Calculated properties

[DFT (PBEsol)] NbHfCN (space group No. 187), O replacing C, 1 out of 8: unit-cell edge length a = 3.086 Å, cell parameter along the c axis = 10.84 Å, mean dopant–neighbour distance over the 6 closest atoms = 2.267 Å, relative variation of the volume per atom = -0.327 %